Computed values

| compound | case | functional | remark | O 1s BE shift (initial state only) vs. mean O BE of the defect-free film [eV] | initial-state contribution to the O 1s binding energy shift, referenced to the same atom with no defect present [eV] |
|---|---|---|---|---|---|
| low-density amorphous InGaZnO4 (5.53 g/cm³) | O atom (bonded to 1 In and 2 Ga; 2.97 Å from the defect) at an O vacancy holding one H (charge -1; as H on metal; the missing O was bonded to 1 Ga and 2 Zn; nearest metals Ga at 1.8 Å, Zn at 2.1 Å, Zn at 2.6 Å, In at 2.9 Å and Ga at 3.1 Å) | r2SCAN | not checked against measurements; a learned potential made the glass; the structure isn't a minimum in HSE06; it may ionize in a larger cell; metals trap two of the electrons, and in HSE06 such forms are almost never as stable as charge +1; includes a lasting rearrangement of the glass; without the cell's charged background, about 0.2 eV higher per unit of positive charge; with the core hole its sign may differ | 0.47 | 0.00 |